First-principles data

At the r2SCAN meta-GGA level, HoIn in Pm-3m shows a bulk modulus of 64 GPa. According to r2SCAN meta-GGA, Au7Sb3 in Immm has an enthalpy of formation of 0.03 eV/atom.